Calculated properties

## gas-phase ion-pair formation e⁻ + As(NH2)(OtBu)2 → As(NH2)(OtBu)⁺ + OtBu⁻ + e⁻
PBE0-D3(BJ)//ωB97X-D3(BJ) results
remark: not checked against measurements
0 K thermochemical threshold energy: 7.78 eV

## α-cristobalite SiO2(101) at 4.9 NH2/nm², etch step (*O)Si(OH)3 + H2O(g) → *OH + Si(OH)4(g) (H2O breaking the last Si-O back bond; once the site has reacted with 2 H2O), lateral cell size: 1.63 nm²
transition-state theory on rev-vdW-DF2//r2SCAN+rVV10 results
remark: r2SCAN+rVV10 missed its lab check on barriers; a lower path may exist; the surface is metastable, as it has a lower form
decadic logarithm of the barrier-crossing frequency per vacant site in s⁻¹ from the gas at 1 Torr and 25 °C: -16.2
decadic logarithm of the barrier-crossing frequency per vacant site in s⁻¹ from the gas at 1 Torr and 250 °C: -8.9
decadic logarithm of the barrier-crossing frequency per vacant site in s⁻¹ from the gas at 1 Torr and 600 °C: -4.9
log10 of the elementary-step rate constant in s⁻¹ from the adsorbed state at T = 25 °C: -14.3
log10 of the elementary-step rate constant in s⁻¹ from the adsorbed state at T = 250 °C: -2.9
log10 of the elementary-step rate constant in s⁻¹ from the adsorbed state at T = 600 °C: 3.2

## clean m-ZrO2(001), etch step CH2F2(g) → CH2F (on 1 O and 1 Zr) + F (on 2 Zr), with the surface's Zr-O parted (CH2F2 breaking its C-F bond), in-plane supercell area: 1.07 nm2
HSE06-D3(BJ)//r2SCAN+rVV10 results
remark: not checked against measurements; the surface is metastable, as it has a lower form
intrinsic activation energy (relative to the adsorbed reactant): 1.32 eV
relative energy of the transition state, with the separated reactants as zero: 0.69 eV
transition-state energy relative to the final state, ETS − EFS: 3.99 eV

## 4H-carborundum, Ir_Si, 4H polytype, charge -1, spin 1, on the hexagonal site of Si, about Cs symmetry, nucleus: Si with 4 C at 1.84 to 1.89 Å, 3.12 Å from the atom with the most spin
PBEsol on HSE06 geometries results
remark: the ground state is unsure; the isotropic part lacks core polarization
isotropic part of the ²⁹Si hyperfine tensor: -12.3 MHz
silicon-29 dipolar hyperfine coupling constant (A∥ − A_iso)/2: -0.83 MHz

## the aqueous cleavage of the Si-O bond of Si(OH)2F-OH by water, 3 further explicit waters, in pure water, associative path
r2SCAN-D4/SMD//B3LYP-D4 results
remark: this method missed its lab check
G(reactant complex) − G(separated reactants) at 25 °C: 0.6 kJ/mol
G_rel of the 1st TS (forming Si–O bond, 25 °C, zero at separated reactants): 33.9 kJ/mol
Gibbs free energy of the first intermediate (adduct) relative to the separated reactants at 25 °C: 29.3 kJ/mol
TS2 free energy vs. free reactants (2 H transfers, 25 °C): 43.6 kJ/mol
Gibbs energy ΔG of the 2nd intermediate (addition complex) relative to the infinitely separated reactants at 25 °C: 34.8 kJ/mol
Gibbs free energy of the third intermediate (adduct) relative to the separated reactants at 25 °C: 26.1 kJ/mol

## association complex formed by HfH2F2 and BH3 in the gas phase before they exchange ligands to yield HfH3F and BH2F, singlet state
PBE0-D3(BJ)//ωB97X-D3(BJ) results
remark: not checked against measurements
enthalpy at 298 K with respect to the infinitely separated reactants: -233.2 kJ/mol

## wurtzite AlN (space group P63mc), Ti on Al's site, net spin 1 μB at charge 0 and 2 μB at charge -1
DD-r2SCAN results
remark: such values missed their lab check
emission linewidth at 0 K for hole capture by the -1 charge state: 0.62 eV

## excess Nb atom in non-crystalline NbN, inserted into the largest voids, then relaxed, average over sites
RPBE on r2SCAN geometries results
remark: not checked against measurements; a learned potential made the glass; an estimate, as the glass settled further at some sites; the glass settled further at some sites
E_sol vs. bulk Nb: 0.07 eV